First-principles data

According to r2SCAN+U shifted to the HSE06 gap, F6K4Ni (R-3c) has a n_o(589 nm) of 1.44 and a n (E ∥ c, λ = 589 nm) of 1.45.
At the r2SCAN shifted to the HSE06 gap level, 8H-CSi (P63mc) shows a n_o(589 nm) of 2.56 and a n (E ∥ c, λ = 589 nm) of 2.59. As measured, CSi (hexagonal, P63mc) has a refractive index of 2.647 (single crystal, at 590 nm, in the basal plane). As measured, CSi (α, P63mc) has a refractive index of 2.697 (along c, 298 K).
At the r2SCAN shifted to the HSE06 gap level, Ba2N3Ta (Cmce) shows a refractive index n_a at 589 nm of 2.45, a refractive index along the b axis at 589 nm of 2.54 and a n (E ∥ c, λ = 589 nm) of 2.55.
According to r2SCAN+rVV10 shifted to the HSE06 gap, B2C8CuN8 (C2/m) has a principal refractive index at 589 nm (36° from a) of 1.59, a refractive index along the b axis at 589 nm of 1.60 and a refractive index at 589 nm at 40° to the c axis of 1.60.
At the r2SCAN+rVV10 shifted to the HSE06 gap level, C14H24O2 (P21) shows a refractive index along the b axis at 589 nm of 1.62, a refractive index at 589 nm at 3° to the c axis of 1.63 and a refractive index at 589 nm nearly normal to the bc plane of 1.65.
At the r2SCAN+rVV10 shifted to the HSE06 gap level, KCuTe (P63/mmc) shows a n_o(589 nm) of 3.09 and a n (E ∥ c, λ = 589 nm) of 2.22.
According to r2SCAN shifted to the HSE06 gap with spin–orbit coupling, SrCaCdBiAs (Cmc21) has a refractive index n_a at 589 nm of 3.98, a refractive index along the b axis at 589 nm of 4.18 and a n (E ∥ c, λ = 589 nm) of 3.95.
At the r2SCAN shifted to the HSE06 gap level, Cd2F5Tl (Cmcm) shows a refractive index n_a at 589 nm of 1.68, a refractive index along the b axis at 589 nm of 1.70 and a n (E ∥ c, λ = 589 nm) of 1.69.
At the r2SCAN+rVV10 shifted to the HSE06 gap level, C7H9LiO9S (P-1) shows a principal refractive index at 589 nm (13° from a) of 1.53, an index of refraction at 589 nm for light polarized almost perpendicular to the ac-plane of 1.80 and a refractive index at 589 nm at 25° to the c axis of 1.99.
According to r2SCAN shifted to the HSE06 gap, F5PtZn (C2/c) has a refractive index at 589 nm at 34° to the c axis of 1.66, a refractive index along the b axis at 589 nm of 1.66 and a principal refractive index at 589 nm (56° from a) of 3.08.
According to r2SCAN+rVV10 shifted to the HSE06 gap, K4Np3S8 (R-3m) has a n_o(589 nm) of 2.31 and a n (E ∥ c, λ = 589 nm) of 2.06.
According to r2SCAN+rVV10 shifted to the HSE06 gap, C10H15Br2Cl3O (P21) has a refractive index at 589 nm at 11° to the c axis of 1.66, a refractive index along the b axis at 589 nm of 1.71 and a principal refractive index at 589 nm (14° from a) of 1.79.
At the r2SCAN+rVV10 shifted to the HSE06 gap level, C18H12F4I2N2 (P-1) shows a principal refractive index at 589 nm (43° from a) of 1.57, a refractive index at 589 nm at 49° to the c axis of 1.87 and a principal refractive index at 589 nm (47° from a) of 2.13.
According to r2SCAN+rVV10 shifted to the HSE06 gap, HgI4SnTl2 (C2/m) has a principal refractive index at 589 nm (8° from a) of 3.00, an index of refraction at 589 nm almost perpendicular to the ab-plane of 3.07 and a refractive index along the b axis at 589 nm of 3.18.
According to r2SCAN+rVV10 shifted to the HSE06 gap, Tl2USnS4 (P2/m) has a refractive index at 589 nm at 6° to the c axis of 3.10, a refractive index at 589 nm nearly normal to the bc plane of 3.45 and a refractive index along the b axis at 589 nm of 3.65.
According to r2SCAN+rVV10 shifted to the HSE06 gap, PaTeI2 (Cm) has a refractive index along the b axis at 589 nm of 2.51, a refractive index n_a at 589 nm of 2.67 and a refractive index n for 589 nm light polarised normal to (001) of 2.62.
According to r2SCAN shifted to the HSE06 gap, F4In2Mg (I4/mmm) has a n_o(589 nm) of 2.16 and a n (E ∥ c, λ = 589 nm) of 2.09.
At the r2SCAN shifted to the HSE06 gap with spin–orbit coupling level, LiSr2Te4Y (P2/m) shows a refractive index at 589 nm at 44° to the c axis of 2.79, a refractive index along the b axis at 589 nm of 2.84 and a principal refractive index at 589 nm (25° from a) of 2.92.
At the r2SCAN shifted to the HSE06 gap with spin–orbit coupling level, Na3Li2I3Br2 (I4/mmm) shows a n_o(589 nm) of 1.84 and a n (E ∥ c, λ = 589 nm) of 1.83.
At the r2SCAN+rVV10 shifted to the HSE06 gap level, K2LaTe4Y (P2/m) shows a refractive index n for 589 nm light polarised normal to (001) of 2.57, a refractive index along the b axis at 589 nm of 2.85 and a refractive index n_a at 589 nm of 2.86.
According to r2SCAN+U+rVV10 shifted to the HSE06 gap, FeMn5O12 (C2/m) has a refractive index n for 589 nm light polarised normal to (001) of 2.28, a refractive index n_a at 589 nm of 2.89 and a refractive index along the b axis at 589 nm of 2.90.
According to r2SCAN shifted to the HSE06 gap, BiCu2LaO2S2 (P4mm) has a n_o(589 nm) of 3.01 and a n (E ∥ c, λ = 589 nm) of 3.05.
According to r2SCAN+rVV10 shifted to the HSE06 gap, Tl2SnAs2O6 (P-3m1) has a n_o(589 nm) of 2.16 and a n (E ∥ c, λ = 589 nm) of 2.31.
At the r2SCAN shifted to the HSE06 gap level, MgAuF6 (C2/c) shows a principal refractive index at 589 nm (30° from a) of 1.79, a refractive index along the b axis at 589 nm of 1.87 and a refractive index at 589 nm at 29° to the c axis of 1.94.